Within r2SCAN+rVV10, amorphous Ga38Sn33In29 oxide (remark: a learned potential made the glass; this method failed its lab check; its conductivities tend to be low) is found to have a κ at room temperature in the Allen-Feldman model of 0.796 W/m-K and a heat diffusivity at room temperature of 0.319 mm²/s. Within r2SCAN+rVV10, amorphous Zr36Hf26Al23Y15 oxide (remark: a learned potential made the glass; this method failed its lab check; its conductivities tend to be low) is found to have a κ at room temperature in the Allen-Feldman model of 0.895 W/m-K and a heat diffusivity at room temperature of 0.366 mm²/s. amorphous Sb22Se78 was studied in r2SCAN+rVV10 (remark: a learned potential made the glass; this method failed its lab check; its conductivities tend to be low), where its κ at room temperature in the Allen-Feldman model equals 0.141 W/m-K and its heat diffusivity at room temperature equals 0.108 mm²/s. (Al2O3)0.379(HfO2)0.621 glass was studied in r2SCAN+rVV10 (remark: a learned potential made the glass; this method failed its lab check; its conductivities tend to be low), where its κ at room temperature in the Allen-Feldman model equals 0.917 W/m-K and its heat diffusivity at room temperature equals 0.365 mm²/s. amorphous Nb39Si37Ge24 oxide was studied in r2SCAN+rVV10 (remark: a learned potential made the glass; the cells have voids; this method failed its lab check; its conductivities tend to be low), where its κ at room temperature in the Allen-Feldman model equals 0.628 W/m-K and its heat diffusivity at room temperature equals 0.355 mm²/s. Within r2SCAN+rVV10, Ge47Te24S29 glass (at.%) (remark: a learned potential made the glass; this method failed its lab check; its conductivities tend to be low) is found to have a κ at room temperature in the Allen-Feldman model of 0.187 W/m-K and a heat diffusivity at room temperature of 0.132 mm²/s. Within r2SCAN+rVV10, Ge23As7Se39S31 glass (at.%) (remark: a learned potential made the glass; this method failed its lab check; its conductivities tend to be low) is found to have a κ at room temperature in the Allen-Feldman model of 0.146 W/m-K and a heat diffusivity at room temperature of 0.113 mm²/s. Within r2SCAN+rVV10, amorphous Ta57Ga31Hf12 oxide (remark: a learned potential made the glass; this method failed its lab check; its conductivities tend to be low) is found to have a κ at room temperature in the Allen-Feldman model of 0.685 W/m-K and a heat diffusivity at room temperature of 0.297 mm²/s. Within r2SCAN+rVV10, (TiO2)0.824(Nb2O5)0.176 glass (remark: a learned potential made the glass; this method failed its lab check; its conductivities tend to be low) is found to have a κ at room temperature in the Allen-Feldman model of 0.984 W/m-K and a heat diffusivity at room temperature of 0.407 mm²/s. Within r2SCAN+rVV10, amorphous In80Ga20 oxide (remark: a learned potential made the glass; this method failed its lab check; its conductivities tend to be low) is found to have a κ at room temperature in the Allen-Feldman model of 0.792 W/m-K and a heat diffusivity at room temperature of 0.316 mm²/s. Within r2SCAN+rVV10, amorphous C51H49 at 1.626 g/cm³ (remark: a learned potential made the glass; this method failed its lab check; its conductivities tend to be low) is found to have a κ at room temperature in the Allen-Feldman model of 0.826 W/m-K and a heat diffusivity at room temperature of 0.453 mm²/s. Within r2SCAN+rVV10, (TiO2)0.707(PbO)0.207(Nb2O5)0.087 glass (remark: a learned potential made the glass; this method failed its lab check; its conductivities tend to be low) is found to have a κ at room temperature in the Allen-Feldman model of 0.873 W/m-K and a heat diffusivity at room temperature of 0.361 mm²/s. (La2O3)0.536(Al2O3)0.282(HfO2)0.182 glass was studied in r2SCAN+rVV10 (remark: a learned potential made the glass; this method failed its lab check; its conductivities tend to be low), where its κ at room temperature in the Allen-Feldman model equals 0.719 W/m-K and its heat diffusivity at room temperature equals 0.336 mm²/s. Within r2SCAN+rVV10, Hf0.56Zr0.32Al0.12O1.637N0.202 glass (remark: a learned potential made the glass; this method failed its lab check; its conductivities tend to be low) is found to have a κ at room temperature in the Allen-Feldman model of 0.847 W/m-K and a heat diffusivity at room temperature of 0.341 mm²/s. Al0.62Si0.38O0.793N0.598 glass was studied in r2SCAN+rVV10 (remark: a learned potential made the glass; this method failed its lab check; its conductivities tend to be low), where its κ at room temperature in the Allen-Feldman model equals 1.30 W/m-K and its heat diffusivity at room temperature equals 0.588 mm²/s. Within r2SCAN+rVV10, As30Se70 glass (at.%) (remark: a learned potential made the glass; this method failed its lab check; its conductivities tend to be low) is found to have a κ at room temperature in the Allen-Feldman model of 0.142 W/m-K and a heat diffusivity at room temperature of 0.106 mm²/s. amorphous Si60Al27B13 oxide was studied in r2SCAN+rVV10 (remark: a learned potential made the glass; this method failed its lab check; its conductivities tend to be low), where its κ at room temperature in the Allen-Feldman model equals 0.893 W/m-K and its heat diffusivity at room temperature equals 0.502 mm²/s. amorphous As40Ge18Se42 was studied in r2SCAN+rVV10 (remark: a learned potential made the glass; this method failed its lab check; its conductivities tend to be low), where its κ at room temperature in the Allen-Feldman model equals 0.158 W/m-K and its heat diffusivity at room temperature equals 0.114 mm²/s. Within r2SCAN+rVV10, Si59C41 glass (at.%, 2.474 g/cm3) (remark: a learned potential made the glass; this method failed its lab check; its conductivities tend to be low) is found to have a κ at room temperature in the Allen-Feldman model of 0.953 W/m-K and a heat diffusivity at room temperature of 0.508 mm²/s. Ga16Ge45Se39 glass (at.%) was studied in r2SCAN+rVV10 (remark: a learned potential made the glass; this method failed its lab check; its conductivities tend to be low), where its κ at room temperature in the Allen-Feldman model equals 0.260 W/m-K and its heat diffusivity at room temperature equals 0.166 mm²/s. Ge23Sb6Se47S24 glass (at.%) was studied in r2SCAN+rVV10 (remark: a learned potential made the glass; this method failed its lab check; its conductivities tend to be low), where its κ at room temperature in the Allen-Feldman model equals 0.130 W/m-K and its heat diffusivity at room temperature equals 0.104 mm²/s. (ZrO2)0.39(TeO2)0.61 glass was studied in r2SCAN+rVV10 (remark: a learned potential made the glass; this method failed its lab check; its conductivities tend to be low), where its κ at room temperature in the Allen-Feldman model equals 0.574 W/m-K and its heat diffusivity at room temperature equals 0.275 mm²/s. Within r2SCAN+rVV10, amorphous Al56Zr26Hf18 oxide (remark: a learned potential made the glass; this method failed its lab check; its conductivities tend to be low) is found to have a κ at room temperature in the Allen-Feldman model of 1.03 W/m-K and a heat diffusivity at room temperature of 0.412 mm²/s. amorphous Al43Si38Zr10B9 oxynitride with 16% N was studied in r2SCAN+rVV10 (remark: a learned potential made the glass; this method failed its lab check; its conductivities tend to be low), where its κ at room temperature in the Allen-Feldman model equals 1.01 W/m-K and its heat diffusivity at room temperature equals 0.477 mm²/s.